We ran HSE06-D3(BJ)//r2SCAN+rVV10 on the ligand transfer F* + SiCl4 → Cl* + SiFCl3, which hands Cl to a top Si atom (originally bonded to 3 O and 1 F) on (101) surface of α-cristobalite SiO2 with 4.9 F/nm² (1.63 nm² cell) (remark: not checked against measurements) and found that its adsorption energy before reaction (negative if bound) is -0.42 eV, its reaction energy (from the separated reactants to the separated products) is -0.02 eV, its reaction energy (from the separated reactants to the adsorbed products, before desorption) is -0.46 eV and its desorption energy of the gaseous product is 0.44 eV.
We ran rev-vdW-DF2//r2SCAN+rVV10 on the reaction NH3(g) → NH2* + H* (dissociative adsorption; NH2 goes to the Si atom and H to the Ge atom) at the two atoms of one dimer (bare Si and bare Ge) on clean Si(001)-2×1 (2.36 nm² cell) (remark: not checked against measurements) and found that its adsorption energy before reaction (negative if bound) is -1.50 eV and its reaction energy (from the separated reactants to the product) is -1.63 eV.
We ran rev-vdW-DF2//r2SCAN+rVV10 on the etch step (*Si)2SiBr2 + HBr(g) → (*Si)SiBr3 + *SiH (HBr breaking the Si-Si back bond; once the site has reacted with 1 Br2) on Si(100)-(2×1):Br with one Br on each dimer atom (1.18 nm² cell) (remark: not checked against measurements; includes the strain of a crowded layer; one ligand starts as a bridge to another atom) and found that its adsorption energy before reaction (negative if bound) is -0.22 eV.
When the etch step (*N)2(*NH)Si(OH) + HF(g) → (*N)2(*NH)SiF + H2O(g) (HF replacing OH) on β-Si3N4(0001) surface with 6.0 NH2 groups and 6.0 NH groups per nm² (1.50 nm² cell) is calculated with RPBE//r2SCAN+rVV10 (remark: not checked against measurements), the adsorption energy before reaction (negative if bound) is -0.44 eV, the reaction energy (from the separated reactants to the separated products) is -0.38 eV, the reaction energy (from the separated reactants to the adsorbed products, before desorption) is -0.46 eV and the desorption energy of the gaseous product is 0.07 eV.